With PBE0@PBE, we obtain for LiF (I4/mmm) (under +0.5% of biaxial strain in the (001) plane) a calculated max. energy gap near E_F of 11.81 eV and a calculated HOMO-LUMO energy gap ΔE_HL of 11.81 eV. Experimentally, unstrained LiF (Fm-3m) has a band gap of 13.6 eV (direct, at zone centre).
Calculations on silicon on the hafnium site (Si_Hf) (site 2 of 2) in ordered Hf0.75Zr0.25O2 (I-42m) (sublattice concentration 1/6) with HSE06@PBE yield a calculated max. energy gap near E_F of 6.086 eV and a calculated HOMO-LUMO energy gap ΔE_HL of 6.086 eV.
With GGA-PBEsol, we obtain for In5GaP6 (P3m1) a calculated max. energy gap near E_F of 0.461 eV and a calculated HOMO-LUMO energy gap ΔE_HL of 0.461 eV.
Calculations on nitrogen on the oxygen site (N_O) in ordered Mg0.5Zn0.5O (R-3m) (biaxially strained by -3% in the (0001) plane ({111} in cubic notation), substituted fraction 1/14) with GGA-PBEsol yield a calculated max. energy gap near E_F of 2.360 eV and a calculated HOMO-LUMO energy gap ΔE_HL of 0.000 eV. Experimentally, Mg0.5Zn0.5O (alloy) has a band gap of 4.5 eV (film).
With r²SCAN, we obtain for a neutral hydrogen interstitial defect (H_i) in tetragonal barium titanate (P4mm) (supercell of 40 atoms) a calculated max. energy gap near E_F of 1.298 eV and a calculated HOMO-LUMO energy gap ΔE_HL of 0.673 eV. As measured, undoped BaTiO3 (P4mm) has a band gap of 3.4 eV.
Calculations on ordered Hf0.5Zr0.5GeO4 (I-4) with GGA-PBEsol yield a calculated max. energy gap near E_F of 3.754 eV and a calculated HOMO-LUMO energy gap ΔE_HL of 3.754 eV.
With DFT-LDA, we obtain for GeSn3Si2N8 (C2) a calculated max. energy gap near E_F of 1.110 eV and a calculated HOMO-LUMO energy gap ΔE_HL of 1.110 eV.
Calculations on ordered Ga0.5Al0.5As (P1) with GGA-PBEsol yield a calculated max. energy gap near E_F of 1.101 eV and a calculated HOMO-LUMO energy gap ΔE_HL of 1.101 eV.
Calculations on the neutral oxygen self-interstitial (O_i) in MgSn3Zn2O6 (Pm) (supercell of 24 atoms) with r2SCAN0 yield a calculated max. energy gap near E_F of 3.007 eV and a calculated HOMO-LUMO energy gap ΔE_HL of 3.007 eV.
With GGA-PBE, we obtain for Zn4Te3S (P-43m) a calculated max. energy gap near E_F of 0.951 eV and a calculated HOMO-LUMO energy gap ΔE_HL of 0.951 eV.
Calculations on boron on the carbon site (B_C) in natrite (sodium carbonate) (25% B substitution) with PW91 yield a calculated max. energy gap near E_F of 3.935 eV and a calculated HOMO-LUMO energy gap ΔE_HL of 0.000 eV.
With GGA-PBEsol, we obtain for ordered Mg0.5Hg0.5S (R3m) a calculated max. energy gap near E_F of 0.590 eV and a calculated HOMO-LUMO energy gap ΔE_HL of 0.590 eV.